When an isolated pair of neutral K and Tc atoms (lowest electronic state found, head-on collision, by centre-of-mass energy) is calculated with scalar-relativistic MP2 (remark: not checked against measurements), the minimum approach distance at an energy of 3000 eV is 0.3885 Å.
When the reaction O-H* + SiH3Me → O-SiH2Me* + H2 (SiH3Me = methylsilane) on amorphous Si2N2O with 1.7 NH2, 3.4 OH and 3.4 NH per nm² (1.18 nm² cell) is calculated with rev-vdW-DF2//r2SCAN+rVV10 (remark: not checked against measurements; its edge-sharing tetrahedra may be unusually reactive; one patch of a glass that a learned potential made; the gaseous product is hardly bound there; the slab has a lower form), the E(adsorbed products) − E(separated reactants) is -0.99 eV.